compound & space group & theory & formation energy from the elements [eV per atom] \\
\hline
hexagonal TaBeB & #187 & GGA-PBE & -0.69 \\
PbTi2O5 & Ima2 & r²SCAN & -2.76 \\